First-principles data

Calculations on NH₃(ads) on a-HfO₂, OH site density 6.7 /nm² (not dissociated, surface concentration 0.84E14 cm-2) with r2SCAN+rVV10 (remark: one small patch, and a learned potential made the glass) yield a shortest interfacial N-Hf bond, adsorbate N to substrate Hf of 2.42 Å and a maximum adsorption-induced N–H bond length change of 0.004 Å.